Calculated properties

Calculations on orthorhombic CdLaCsSe3 (Cmcm) with DFT-HSE06 yield a formation energy per atom of -1.61 eV per atom.
With DFT (LDA), we obtain for orthorhombic Li3ClI2 (Imm2) (remark: doubtful: it includes the strain energy of another functional's geometry) a formation energy per atom of -1.64 eV per atom.
With DFT-PBEsol, we obtain for trigonal Pd2LaBaAs2 (P-3m1) a formation energy per atom of -1.13 eV per atom.
Calculations on monoclinic Sc3SbSe2Te4 (Pm) with BEEF-vdW yield a formation energy per atom of -1.06 eV per atom.